First-principles data

Compound  Space group  Case  Functional  Energy relative to the unstrained structure [meV/atom]  ⟨σ_∥⟩ (tension positive) [GPa]
Ag2GaBSSe3  P1  (001) plane strained biaxially by +2%, remaining dimensions unchanged  PBEsol+D3(BJ)  7.782  3.095